Computed values

Formula; Symmetry; Theory; Hill shear modulus [GPa]; E_VRH [GPa]; Elastic modulus C11 [GPa]; Elastic modulus C12 [GPa]; Elastic modulus C13 [GPa]; Elastic modulus C33 [GPa]
Mo5Pt4; I4/mmm; PET-OMAD-S (machine-learned potential); 111.9; 296.7; 460.8; 147.5; 243.3; 373.6